Q: What does PBEsol on r²SCAN geometries give for the model's 2 Mo atoms bonded to nine Mo and one O in the electrode in a stack of a-Al2O3 between molybdenum (110) contacts (remark: atoms' shifts narrowly missed their lab check; one small model of the interface; the stack has a lower, rebuilt form)?
A: The mean initial-state Mo 3d binding energy shift relative to the electrode-interior average is 0.13 eV, the Mo 3d ΔBE (initial state, min) vs. the electrode-interior average is 0.00 eV and the max. initial-state Mo 3d BE shift vs. the mean BE inside the electrode is 0.27 eV.

Task: estimate the PBEsol on HSE06+D3(BJ) geometries result for the model's 16 Mo atoms bonded to six S in the monolayer MoS2 in a stack of amorphous Al2O3 on monolayer MoS2 (remark: atoms' shifts narrowly missed their lab check; one small model of the interface).
Answer: mean initial-state Mo 3d binding-energy shift (relative to the mean line inside the monolayer MoS2) 0.00 eV, lowest initial-state Mo 3d binding-energy shift (relative to the mean line inside the monolayer MoS2) -0.03 eV and highest initial-state Mo 3d binding-energy shift (relative to the mean line inside the monolayer MoS2) 0.03 eV

Task: estimate the PBEsol on r²SCAN geometries result for the model's 3 Mo atoms bonded to eight Mo and three O in the electrode in a stack of Mo(110)/m-HfO2(010)/Mo(110) stack with 5.6 extra O atoms per nm² (remark: atoms' shifts narrowly missed their lab check; one small model of the interface).
Answer: mean initial-state Mo 3d binding energy shift relative to the electrode-interior average 0.60 eV, Mo 3d ΔBE (initial state, min) vs. the electrode-interior average 0.55 eV and max. initial-state Mo 3d BE shift vs. the mean BE inside the electrode 0.69 eV